At the DD-PBE0 level, oxygen vacancy in amorphous Ga–Zn–O (Ga:Zn = 5:1) (remark: a learned potential made the glass; not checked against measurements) shows a σ over samples of E(+2/0), each charge state at its most stable site of 0.12 eV.

At the HSE06 hybrid DFT level, H at an interstitial site in amorphous In-Al-Zn oxide (In:Al:Zn = 3:1:2 at. ratio) (remark: a learned potential made the glass; not checked against measurements; the RPA puts such levels lower in energy; some of its traps are shallow in r2SCAN, and may ionise in a larger cell) shows a σ over samples of E(+1/-1), each charge state at its most stable site of 0.09 eV.

According to HISS, interstitial H in amorphous In-W-Zn oxide (In:W:Zn = 3:1:2) (remark: a learned potential made the glass; not checked against measurements; single trapped electrons weren't searched, and may be lower in hybrids) has a standard deviation σ over samples of the transition energy level ε(+1/-1), based on the energetically preferred site of each charge state, with q = -1 limited to hydride geometries of 0.16 eV and a σ over samples of E(+1/-1), each charge state at its most stable site of 0.35 eV.